## Nb₅Ru (P4/mmm), under uniaxial strain of -0.8% in the [100] direction
r2SCAN results
volume: 17 Å^3/atom

## CsRb3Te2 (P-4m2)
PBEsol results
volume: 52 Å^3/atom

## Al₃AsP₂ (I4̄m2), (001)-plane biaxial strain: +1%
PET-OMat-S (machine-learned potential) results
volume: 22 Å^3/atom

## brookite (O₂Ti), under uniaxial strain of -1.6% in the [001] direction
HSE06 results
calculated min. direct gap: 3.865 eV
observed: unstrained O2Ti (brookite, Pbca): band gap = 3.0 eV

## InSb, (111)-plane biaxial strain: +3%
vdW-DF3-opt1 results
strain-induced change in total energy: 14.82 meV per atom
average in-plane stress (σxx + σyy)/2 (tensile > 0): 2.256 GPa

## BiInMg (F4̄3m), under 3 GPa pressure
r2SCAN results
mean density of states in a window of roughly ±0.2 eV centred on EF: 0.271 states/eV per atom
average vF: 7.278 10⁵ m/s

## A15 NiV₃
HSE06 results
remark: doubtful: it includes the strain energy of another functional's geometry
ΔHf: -0.1 eV/atom

## GeSiW (Fdd2)
PBEsol results
ΔHf: -0.1 eV/atom